Computed values

F⁻ production by DEA to gas-phase C2HF5 with CF3CHF as the neutral fragment, parent molecule: pentafluoroethane by r²SCAN-D4//ωB97X-D3(BJ) (remark: not checked against measurements) -> thermochemical threshold energy at 0 K 1.58 eV
gas-phase electron-impact dissociative ionization e + InHCl → InH⁺ + Cl + 2e by CCSD(T)//ωB97X-D3(BJ) (remark: not checked against measurements) -> thermochemical threshold energy at 0 K 10.65 eV
the gas-phase ion-pair formation e⁻ + TeMe(NCO) → Te(NCO)⁻ + CH3⁺ + e⁻ by B2GP-PLYP-D3(BJ)//ωB97X-D3(BJ) (remark: not checked against measurements) -> thermochemical threshold energy at 0 K 9.53 eV
gas-phase dissociative electron attachment e⁻ + ZrEtCl3 → ZrEtCl2 + Cl⁻ by r²SCAN-D4//ωB97X-D3(BJ) (remark: not checked against measurements) -> thermochemical threshold energy at 0 K 1.51 eV